We ran DFT (PBEsol) on CdAuNiSr (R3m) ((11-20) plane strained biaxially by +4.5%, remaining dimensions unchanged) (remark: without LO-TO splitting) and found that its highest-frequency Γ mode without LO–TO splitting is 181 1/cm.
We ran r2SCAN meta-GGA on Al$_{2}$InBN$_{4}$ (P-42m) (under uniaxial strain of +3.6% in the [001] direction) (remark: without LO-TO splitting) and found that its highest-frequency Γ mode without LO–TO splitting is 757 1/cm.
When TiAlSi (P3212) is calculated with PET-OMat-S (machine-learned potential) (remark: without LO-TO splitting), the highest-frequency Γ mode without LO–TO splitting is 375 1/cm.
When Sc$_{3}$Y$_{2}$N$_{5}$ (C2/m) is calculated with DFT (PBEsol) (remark: without LO-TO splitting), the highest-frequency Γ mode without LO–TO splitting is 598 1/cm.